First-principles data

crystal, space group, system, method, remark, result
zinc blende SiGe, -, "copper on the silicon site (CuSi), ordered alloy, total magnetic moment 1 μB for q = 0 and 0 μB for q = -1", r²SCAN, the spin is unsure; such energies were too low in their lab check, vertical emission energy if radiative (electron capture at charge 0) 0.51 eV; vertical photoionization energy (electron release from charge -1) 0.58 eV; vertical emission energy if radiative (hole capture at charge -1) 0.19 eV; vertical photoionization energy (hole release from charge 0) 0.26 eV
3C-carborundum, -, "chlorine on the carbon site (ClC), spin-polarized, total moment 0 μB at charge state +3 and 1 μB at charge state +2", HISS, such values missed their lab check, vertical emission energy if radiative (electron capture at charge +3) 0.71 eV; vertical photoionization energy (electron release from charge +2) 0.98 eV; vertical emission energy if radiative (hole capture at charge +2) 1.77 eV; vertical photoionization energy (hole release from charge +3) 2.05 eV
hafnium zirconate, Pc, "hydrogen–vacancy defect pair (H_i–Va_O), O site, CN = 1 Hf + 2 Zr, ⟨d⟩ = 2.11 Å, M = 1 μB (q = -2) and 0 μB (q = -3)", HISS, a lower electronic state was found; the host also self-traps holes; such values missed their lab check, vertical emission energy if radiative (hole capture at charge -3) 5.06 eV
corundum (aluminium oxide), -, "hydrogen–silicon defect pair (H_i–Si_Al), N↑ − N↓ equivalent to 1 μB at q = +1 and 0 μB at q = 0, higher-lying local minimum at q = 0", HISS, one charge is never the lowest (negative U); such values missed their lab check, vertical emission energy if radiative (electron capture at charge +1) 1.68 eV; vertical photoionization energy (electron release from charge 0) 7.00 eV; vertical emission energy if radiative (hole capture at charge 0) 2.45 eV; vertical photoionization energy (hole release from charge +1) 7.76 eV
gallium mononitride, -, "fluorine–lithium defect pair (F_i–Li_Ga), spin-polarized, total moment 1 μB at charge state 0 and 0 μB at charge state -1", HSE, the same atoms are lower as another defect; such energies were too low in their lab check, vertical emission energy if radiative (electron capture at charge 0) 1.40 eV; vertical photoionization energy (electron release from charge -1) 2.85 eV; vertical emission energy if radiative (hole capture at charge -1) 0.36 eV; vertical photoionization energy (hole release from charge 0) 1.81 eV
gallium monoarsenide, -, "vacancy–oxygen defect pair (VAs–OAs), N↑ − N↓ equivalent to 0 μB at q = +2 and 1 μB at q = +1, higher-lying local minimum at q = +2", HISS, one charge is never the lowest (negative U); such values missed their lab check, vertical emission energy if radiative (electron capture at charge +2) 0.63 eV; vertical photoionization energy (electron release from charge +1) 1.59 eV; vertical emission energy if radiative (hole capture at charge +1) 0.13 eV; vertical photoionization energy (hole release from charge +2) 1.09 eV
rutile germanium oxide, -, "zinc on the germanium site (ZnGe), spin-polarized, total moment 1 μB at charge state -1 and 0 μB at charge state -2", DD-r2SCAN, such values missed their lab check, vertical emission energy if radiative (electron capture at charge -1) 2.75 eV; vertical photoionization energy (electron release from charge -2) 4.27 eV; vertical emission energy if radiative (hole capture at charge -2) 0.73 eV; vertical photoionization energy (hole release from charge -1) 2.24 eV
rutile (titanium(IV) oxide), -, "mercury on the titanium site (HgTi), spin-polarized, total moment 0 μB at charge state +2 and 1 μB at charge state +1", HISS, one charge is never the lowest (negative U); depends on the cell's size; the host also self-traps holes; such values missed their lab check, vertical emission energy if radiative (hole capture at charge +1) 0.22 eV; vertical photoionization energy (hole release from charge +2) 2.52 eV
InGaZnO4, P2/m, "Al on Ga's site next to Li on Zn's site, with its cations ordered, net spin 2 μB at charge +1 and 1 μB at charge 0", HSE, the pair isn't bound at some charges; such energies were too low in their lab check, vertical emission energy if radiative (electron capture at charge +1) 1.64 eV; vertical photoionization energy (hole release from charge +1) 1.38 eV
tetragonal SrTiO3, I4/mcm, "Cr on Ti's site, net spin 2 μB at charge 0 and 3 μB at charge -1", DD-r2SCAN, depends on the cell's size; may include a distortion of the host itself; such values missed their lab check, vertical emission energy if radiative (electron capture at charge 0) 1.19 eV; vertical photoionization energy (electron release from charge -1) 3.44 eV; vertical emission energy if radiative (hole capture at charge -1) 0.31 eV; vertical photoionization energy (hole release from charge 0) 2.56 eV
hexagonal lanthanum(III) oxide, -, "carbon on the oxygen site (CO), N↑ − N↓ equivalent to 1 μB at q = +5 and 0 μB at q = +4, higher-lying local minimum at q = +4", r²SCAN, one charge is never the lowest (negative U); an unsure charge correction; the host also self-traps holes; such energies were too low in their lab check, vertical emission energy if radiative (hole capture at charge +4) 0.21 eV; vertical photoionization energy (hole release from charge +5) 3.10 eV
aluminium nitride, -, "vacancy–sulfur defect pair (VAl–SN), spin-polarized, total moment 3 μB at charge state +1 and 2 μB at charge state 0", DD-r2SCAN, the spin is unsure; such values missed their lab check, vertical emission energy if radiative (electron capture at charge +1) 3.67 eV; vertical photoionization energy (electron release from charge 0) 5.35 eV; vertical emission energy if radiative (hole capture at charge 0) 1.29 eV; vertical photoionization energy (hole release from charge +1) 2.98 eV
β-gallia, -, "potassium on the gallium site (KGa), Ga site surrounded by 6 O atoms averaging 2.00 Å away, m_tot(q = -1) = 1 μB, m_tot(q = -2) = 0 μB", r²SCAN, one charge is never the lowest (negative U); the host also self-traps holes; such energies were too low in their lab check, vertical emission energy if radiative (hole capture at charge -2) 0.33 eV; vertical photoionization energy (hole release from charge -1) 1.90 eV
monoclinic hafnium dioxide, P21/c, "oxygen divacancy (VO–VO), 4-fold Hf-coordinated O site (mean distance 2.20 Å) and 3-fold Hf-coordinated O site (mean distance 2.08 Å), total magnetic moment 1 μB for q = +1 and 0 μB for q = 0", HSE, such energies were too low in their lab check, vertical emission energy if radiative (electron capture at charge +1) 0.81 eV; vertical photoionization energy (electron release from charge 0) 2.36 eV
quartz (silicon(IV) oxide), P3221, "vacancy–fluorine defect pair (VO–FO), N↑ − N↓ equivalent to 1 μB at q = +2 and 0 μB at q = +1, higher-lying local minimum at q = +2", HSE, one charge is never the lowest (negative U); the pair isn't bound at some charges; such energies were too low in their lab check, vertical emission energy if radiative (electron capture at charge +2) 5.05 eV; vertical photoionization energy (hole release from charge +2) 2.77 eV
rutile SnO2, P42/mnm, "Ir on Sn's site, net spin 2 μB at charge +1 and 1 μB at charge 0", HSE, such energies were too low in their lab check, vertical emission energy if radiative (electron capture at charge +1) 0.45 eV; vertical photoionization energy (electron release from charge 0) 1.81 eV; vertical emission energy if radiative (hole capture at charge 0) 1.05 eV; vertical photoionization energy (hole release from charge +1) 2.41 eV
zinc monoselenide, -, "tin on the zinc site (SnZn), spin-polarized, total moment 1 μB at charge state +1 and 0 μB at charge state 0", HISS, such values missed their lab check, vertical emission energy if radiative (electron capture at charge +1) 0.64 eV; vertical photoionization energy (electron release from charge 0) 1.57 eV; vertical emission energy if radiative (hole capture at charge 0) 1.29 eV; vertical photoionization energy (hole release from charge +1) 2.23 eV
elemental silicon, -, "gallium–boron defect pair (GaSi–BSi), spin-polarized, total moment 0 μB at charge state 0 and 1 μB at charge state -1", DD-r2SCAN, the spin is unsure; such values missed their lab check, vertical emission energy if radiative (electron capture at charge 0) 0.60 eV; vertical photoionization energy (hole release from charge 0) 0.55 eV
zinc telluride, -, "scandium on the zinc site (ScZn), spin-polarized, total moment 0 μB at charge state +1 and 1 μB at charge state 0", r²SCAN, such energies were too low in their lab check, vertical emission energy if radiative (electron capture at charge +1) 0.15 eV; vertical photoionization energy (electron release from charge 0) 0.43 eV; vertical emission energy if radiative (hole capture at charge 0) 1.37 eV; vertical photoionization energy (hole release from charge +1) 1.65 eV
cubic diamond (carbon), -, "boron–vacancy pair (VC–BC), spin-polarized, total moment 1 μB at charge state 0 and 2 μB at charge state -1", HISS, such values missed their lab check, vertical emission energy if radiative (electron capture at charge 0) 3.69 eV; vertical photoionization energy (electron release from charge -1) 4.07 eV; vertical emission energy if radiative (hole capture at charge -1) 1.95 eV; vertical photoionization energy (hole release from charge 0) 2.33 eV
monoclinic zirconium oxide, P21/c, "selenium on the oxygen site (SeO), O site surrounded by 3 Zr atoms averaging 2.09 Å away, m_tot(q = +1) = 1 μB, m_tot(q = 0) = 0 μB", r²SCAN, it has rearranged away from the named sites; one charge is never the lowest (negative U); such energies were too low in their lab check, vertical emission energy if radiative (electron capture at charge +1) 1.78 eV; vertical photoionization energy (electron release from charge 0) 3.69 eV
magnesium monoxide, -, "nitrogen on the oxygen site (NO), spin-polarized, total moment 1 μB at charge state 0 and 0 μB at charge state -1", DD-r2SCAN, such values missed their lab check, vertical emission energy if radiative (electron capture at charge 0) 3.55 eV; vertical photoionization energy (electron release from charge -1) 6.31 eV; vertical emission energy if radiative (hole capture at charge -1) 2.32 eV; vertical photoionization energy (hole release from charge 0) 5.07 eV
CuAu-I ordered InGaAs2, P-4m2, "rhodium on the gallium site (RhGa), spin-polarized, total moment 1 μB at charge state +1 and 2 μB at charge state 0", DD-r2SCAN, the spin is unsure; such values missed their lab check, vertical emission energy if radiative (electron capture at charge +1) 0.25 eV; vertical photoionization energy (electron release from charge 0) 0.49 eV; vertical emission energy if radiative (hole capture at charge 0) 0.16 eV; vertical photoionization energy (hole release from charge +1) 0.41 eV
zinc monoxide, -, "bismuth on the zinc site (BiZn), spin-polarized, total moment 0 μB at charge state +3 and 1 μB at charge state +2", HISS, such values missed their lab check, vertical emission energy if radiative (electron capture at charge +3) 1.51 eV; vertical photoionization energy (hole release from charge +3) 1.95 eV
h-boron nitride, P63/mmc, "magnesium on the boron site (MgB), spin-polarized, total moment 2 μB at charge state +1 and 1 μB at charge state 0", DD-r2SCAN, it has rearranged away from the named sites; such values missed their lab check, vertical emission energy if radiative (electron capture at charge +1) 4.51 eV; vertical photoionization energy (electron release from charge 0) 5.81 eV; vertical emission energy if radiative (hole capture at charge 0) 0.93 eV; vertical photoionization energy (hole release from charge +1) 2.23 eV
cubic boron monoarsenide, -, "antimony on the boron site (SbB), spin-polarized, total moment 1 μB at charge state +1 and 0 μB at charge state 0", DD-r2SCAN, such values missed their lab check, vertical emission energy if radiative (electron capture at charge +1) 0.41 eV; vertical photoionization energy (electron release from charge 0) 0.77 eV; vertical emission energy if radiative (hole capture at charge 0) 1.11 eV; vertical photoionization energy (hole release from charge +1) 1.47 eV
bixbyite In2O3, Ia-3, "C on O's site next to interstitial H, net spin 1 μB at charge 0 and 0 μB at charge -1", DD-r2SCAN, one charge is never the lowest (negative U); the host also self-traps holes; such values missed their lab check, vertical emission energy if radiative (hole capture at charge -1) 1.91 eV
indium monophosphide, -, "rhenium on the indium site (ReIn), spin-polarized, total moment 2 μB at charge state +2 and 1 μB at charge state +1", DD-r2SCAN, such values missed their lab check, vertical emission energy if radiative (electron capture at charge +2) 1.08 eV; vertical photoionization energy (electron release from charge +1) 1.30 eV; vertical emission energy if radiative (hole capture at charge +1) 0.18 eV; vertical photoionization energy (hole release from charge +2) 0.39 eV
germanium, -, "gallium–aluminum defect pair (GaGe–AlGe), spin-polarized, total moment 1 μB at charge state -1 and 0 μB at charge state -2", DD-r2SCAN, the pair isn't bound at some charges; such values missed their lab check, vertical emission energy if radiative (electron capture at charge -1) 0.35 eV; vertical photoionization energy (hole release from charge -1) 0.36 eV
β-Si3N4, P63/m, "C on N's site next to a vacancy of N, on the N site with 3 Si neighbours at a mean 1.74 Å and the N site with 3 Si neighbours at a mean 1.74 Å, net spin 1 μB at charge -1 and 0 μB at charge -2, in a metastable form at charge -1", HSE, the pair isn't bound at some charges; such energies were too low in their lab check, vertical emission energy if radiative (electron capture at charge -1) 1.28 eV; vertical photoionization energy (electron release from charge -2) 3.16 eV; vertical emission energy if radiative (hole capture at charge -2) 2.61 eV; vertical photoionization energy (hole release from charge -1) 4.49 eV
rhombohedral LaAlO3, R-3c, "Co on Al's site, net spin 1 μB at charge +1 and 0 μB at charge 0", HSE, such energies were too low in their lab check, vertical emission energy if radiative (electron capture at charge +1) 3.70 eV; vertical photoionization energy (electron release from charge 0) 5.29 eV; vertical emission energy if radiative (hole capture at charge 0) 0.17 eV; vertical photoionization energy (hole release from charge +1) 1.77 eV
bixbyite yttrium(III) oxide, -, "hafnium on the yttrium site (HfY), 6-fold O-coordinated Y site, mean distance 2.28 Å, total magnetic moment 0 μB for q = +1 and 1 μB for q = 0, metastable configuration for q = +1", HISS, the host also self-traps holes; such values missed their lab check, vertical emission energy if radiative (hole capture at charge 0) 4.45 eV